Q: What does a calculation of effective masses (r2SCAN on HSE06's structure, without spin-orbit coupling) give for triclinic RbCO<sub>2</sub>N<sub>4</sub> (space group P-1) (remark: or more)?
A: The electron mass in the heaviest direction is 50 mₑ and the hole mass in the heaviest direction is 50 mₑ.

Q: What does r2SCAN give for triclinic Ca<sub>2</sub>V<sub>2</sub>O<sub>7</sub> (space group P-1) (remark: or more)?
A: The electron mass in the heaviest direction is 50 mₑ.

Task: estimate the r2SCAN result for layered hexagonal MgMoN<sub>2</sub> (remark: or more).
Answer: electron mass in the heaviest direction 50 mₑ